First-principles data

PBEsol run on Hf4TiN5 [I4/m], (110) surface, 5.0 Å film finished: density of states within about 0.2 eV of the Fermi level = 0.458 states/eV per atom
r²SCAN+SOC run on PtSc6Se2 [P-62m] finished: density of states within about 0.2 eV of the Fermi level = 1.046 states/eV per atom
r2SCAN run on RhFeTa4 [P4/mcc], (101)-oriented surface, film thickness 3.9 Å finished: density of states within about 0.2 eV of the Fermi level = 0.988 states/eV per atom
SOGGA run on Sr3CaZn2 [P4mm], (110) surface, 5.4 Å film finished: density of states within about 0.2 eV of the Fermi level = 1.145 states/eV per atom
r²SCAN+SOC run on Ru6TaTi5 [Immm], (001)-oriented surface, film thickness 19.5 Å finished: density of states within about 0.2 eV of the Fermi level = 0.477 states/eV per atom
HSE06 run on V5TaC4 [C2/m], (100)-oriented surface, film thickness 6.1 Å finished: density of states within about 0.2 eV of the Fermi level = 0.627 states/eV per atom
r²SCAN-L run on Cu2SnS3 (dicopper tin trisulfide) [Imm2], (010)-oriented surface, film thickness 22.8 Å finished: density of states within about 0.2 eV of the Fermi level = 0.042 states/eV per atom
r2SCAN run on NiHf2GeSi, thin (010)-oriented layer, roughly 8 angstroms thick, using the ordered phase's crystallographic axes finished: density of states within about 0.2 eV of the Fermi level = 0.702 states/eV per atom
r²SCAN+SOC run on Sn4Ni2Pd [C2/m], (110)-oriented surface, film thickness 7.8 Å finished: density of states within about 0.2 eV of the Fermi level = 0.582 states/eV per atom
LDA run on AlZn2Cu [I4/mmm], (100)-oriented surface, film thickness 7.5 Å (remark: doubtful) finished: density of states within about 0.2 eV of the Fermi level = 0.432 states/eV per atom
HSE12s run on MgYAl [P-62m], (10-10) surface, 12.6 Å film finished: density of states within about 0.2 eV of the Fermi level = 0.605 states/eV per atom
LDA run on RhIr3 [P6_3/mmc], (0001)-oriented surface, film thickness 11.0 Å finished: density of states within about 0.2 eV of the Fermi level = 1.391 states/eV per atom